Calculated properties

- hexagonal ZnO(101̄0)/hexagonal GaN(101̄0): r2SCAN+rVV10 work of separation 3.40 J/m², shortest distance across 1.92 Å, interface dipole -0.162 eV
- rock-salt LiH(100)/rhombohedral LiCoO₂(0001), coincidence cell 2: r2SCAN+rVV10 work of separation 0.828 J/m², shortest distance across 1.74 Å, interface dipole 2.83 eV